According to DFT-HSE06, C_Al in α-aluminum trifluoride (each chemical potential set to the energy per atom of the pure element) (remark: not checked against measurements) has a formation energy with Fermi level at valence band top (charge -3) of 37.85 eV.
At the r²SCAN with HSE06 band edges level, Ti_Cd in cubic cadmium(II) sulfide (#216) (dopant-favourable growth limit, (Δμ_Ti, Δμ_Cd) = (-1.74, 0) eV with respect to the elements) (remark: not checked against measurements) shows a formation energy with Fermi level at valence band top (charge +2) of -1.93 eV, a formation energy with Fermi level at valence band top (charge +1) of -0.76 eV, a formation energy with Fermi level at valence band top (charge 0) of 1.25 eV and a formation energy with Fermi level in mid gap of 0.18 eV.
According to r²SCAN with HSE06 band edges, Bi on Mg's site in MgO (Fm-3m) (in the growth that favours it most, with chemical potentials relative to the elements of 0 eV for Bi and -3.81 eV for Mg) (remark: an unsure finite-size correction; not checked against measurements) has a formation energy with Fermi level at valence band top (charge +3) of -2.83 eV and a formation energy with Fermi level at valence band top (charge +2) of -1.52 eV.
According to r²SCAN with HSE06 band edges, B_i in diamond-cubic germanium (#227) (dopant-favourable growth limit, μ_B − μ_B(elemental) = -0.02 eV) (remark: an unsure finite-size correction; a lower state may be missing; the defect may not keep this charge in a larger cell; not checked against measurements) has a formation energy with Fermi level at valence band top (charge -2) of 6.04 eV.
According to DFT-HSE06, P on Al's site in ScAl7N8 (Cm) (an ordered alloy, on the 2a site with 4 N neighbours at a mean 1.91 Å, with the pure elements as reservoirs) (remark: not checked against measurements) has a formation energy with Fermi level at valence band top (charge -4) of 24.14 eV.
According to r²SCAN with HSE06 band edges, As_i in B-tantalum(V) oxide (dopant-favourable growth limit, μ_As − μ_As(elemental) = 0 eV) (remark: a lower state may be missing; not checked against measurements) has a formation energy with Fermi level at valence band top (charge +3) of -5.86 eV, a formation energy with Fermi level at valence band top (charge +2) of -1.86 eV, a formation energy with Fermi level at valence band top (charge +1) of 1.37 eV, a formation energy with Fermi level at valence band top (charge 0) of 5.07 eV, a formation energy with Fermi level at valence band top (charge -1) of 8.54 eV and a formation energy with Fermi level at valence band top (charge -3) of 18.22 eV.
According to r²SCAN with HSE06 band edges, Ir_Si in alpha-quartz silicon dioxide (dopant-favourable growth limit, (Δμ_Ir, Δμ_Si) = (-0.66, -6.86) eV with respect to the elements) (remark: not converged with the cell's size; not checked against measurements) has a formation energy with Fermi level at valence band top (charge +1) of 1.61 eV, a formation energy with Fermi level at valence band top (charge 0) of 4.07 eV, a formation energy with Fermi level at valence band top (charge -1) of 8.53 eV and a formation energy with Fermi level in mid gap of 4.07 eV.
At the r²SCAN with HSE06 band edges level, La_Ga in wurtzite gallium(III) nitride (#186) (dopant-favourable growth limit, (Δμ_La, Δμ_Ga) = (-2.21, -0.27) eV with respect to the elements) (remark: not converged with the cell's size; not checked against measurements) shows a formation energy with Fermi level at valence band top (charge +1) of 2.13 eV, a formation energy with Fermi level at valence band top (charge 0) of 2.48 eV and a formation energy with Fermi level in mid gap of 2.48 eV.
According to r²SCAN+rVV10 with HSE06 band edges, Y_Mo in 2H-molybdenum(IV) sulfide (#194) (dopant-favourable growth limit, (Δμ_Y, Δμ_Mo) = (-5.95, -2.81) eV with respect to the elements) (remark: the defect may not keep this charge in a larger cell; not checked against measurements) has a formation energy with Fermi level at valence band top (charge +1) of 4.31 eV.
At the r²SCAN with HSE06 band edges level, Rh_C in C (carbon) (#227) (dopant-favourable growth limit, (Δμ_Rh, Δμ_C) = (0, 0.12) eV with respect to the elements) (remark: not converged with the cell's size; not checked against measurements) shows a formation energy with Fermi level at valence band top (charge +1) of 7.13 eV, a formation energy with Fermi level at valence band top (charge 0) of 10.20 eV, a formation energy with Fermi level at valence band top (charge -1) of 14.54 eV, a formation energy with Fermi level at valence band top (charge -2) of 20.48 eV and a formation energy with Fermi level in mid gap of 9.78 eV.
At the r²SCAN with HSE06 band edges level, Zr_Sr in tausonite (strontium titanium oxide) (dopant-favourable growth limit, (Δμ_Zr, Δμ_Sr) = (-1.88, -2.26) eV with respect to the elements) (remark: not checked against measurements) shows a formation energy with Fermi level at valence band top (charge +2) of -5.41 eV and a formation energy with Fermi level in mid gap of -2.08 eV.
According to r²SCAN+rVV10 with HSE06 band edges, Ir_W in 2H-tungsten disulphide (dopant-favourable growth limit, (Δμ_Ir, Δμ_W) = (-0.39, -1.54) eV with respect to the elements) (remark: the defect may not keep this charge in a larger cell; not checked against measurements) has a formation energy with Fermi level at valence band top (charge +3) of 3.56 eV and a formation energy with Fermi level at valence band top (charge +2) of 3.11 eV.